Computed values

Calculations on a substitutional beryllium atom in aluminum (No. 139) (1 in 36) with HSE06 yield an electronic DOS in a window of about ±0.4 eV centered on the Fermi energy of 0.320 states/eV per atom.

Calculations on a bismuth substitutional on yttrium (next to 1 C, 2 P and 3 S) in Y8CP3S4 (No. 166) (1 in 16) with PBEsol yield an electronic DOS in a window of about ±0.4 eV centered on the Fermi energy of 0.271 states/eV per atom.

With PBEsol, we obtain for the (001) facet of RhNi4Cu4 (No. 139) (5.3 Å film) a WF of 4.94 eV.

With r²SCAN+rVV10, we obtain for a neutral silver vacancy (site 1 of 2) in Ag2PbSnCl6 (No. 146) (30-atom cell, from the pure elements) an energy of formation of 0.76 eV.

With PBEsol+DMFT, we obtain for the (100) facet of TaNbSn (No. 107) (3.5 Å film) a maximum long-time d-shell magnetic moment in the paramagnetic phase of 0.132 Bohr magnetons, a largest instantaneous d-shell magnetic moment of 1.772 Bohr magnetons and a QP mass enhancement of 1.079.

Calculations on Zn2Al7 (P-31m) with r2SCAN yield a lattice constant a of 4.872 Å and a c-axis length of 6.881 Å.

With PBEsol, we obtain for TiNbCo2Pt2Al2 (No. 21) a formation energy per atom of -0.64 eV per atom.

With HSE06, we obtain for the (100) surface of CaPtCuGa2 (P4/nmm) (8.5 Å film) (remark: doubtful: the cells may differ in a second way, such as a distortion that only some of them made, so their differences needn't come from the stated change) an electronic DOS in a window of about ±0.2 eV centered on the Fermi energy of 0.411 states/eV per atom.

With r2SCAN, we obtain for the neutral lithium interstitial in ScCr2AlO6 (No. 146) (40-atom cell) a net spin magnetization integrated over the cell of 23 Bohr magnetons and a max. atomic spin moment m_s of 2.561 Bohr magnetons.

With r2SCAN, we obtain for a sulfur substitutional on oxygen (next to 4 Lu) in Lu6WO12 (No. 148) (8.33% S) a theoretical widest band gap in the vicinity of the Fermi level of 2.844 eV and a theoretical occupied-unoccupied gap of 2.844 eV.

Calculations on a sheet of AgBSe2 with HISS yield a theoretical widest band gap in the vicinity of the Fermi level of 2.884 eV and a theoretical occupied-unoccupied gap of 2.884 eV.

Calculations on the (110) facet of Zr5In3 (No. 69) (12.7 Å film) with r2SCAN yield a mean nearest-neighbour distance of 3.055 Å, a separation of the film's two opposite outermost atomic planes of 10.50 Å and a shortest interatomic distance of 2.992 Å.

Calculations on the (110) surface of Zr2PdGa (P4/mmm) (10.7 Å film) with HSE06 yield a theoretical E_g of 0.00 eV.

Calculations on the (110) facet of HgSb2 (No. 141) (10.3 Å film) with LDA (remark: doubtful) yield an electronic DOS in a window of about ±0.2 eV centered on the Fermi energy of 0.444 states/eV per atom.

Calculations on a sheet of zirconium diselenide (No. 166) (2 layers) with rVV10 yield an energy of cleavage of 0.37 J m⁻².

Calculations on Ti2FeCoSb2 (I-42d) with PET-OMat-S (machine-learned potential) yield an elastic modulus C44 of 43.32 GPa, a Poisson's ratio ν_H in the Hill approximation of 0.309, a longitudinal sound speed in the polycrystalline material of 5.210 km s⁻¹, a speed of sound (shear waves, polycrystal) of 2.738 km s⁻¹ and a Debye temperature derived from elastic moduli of 352.7 K.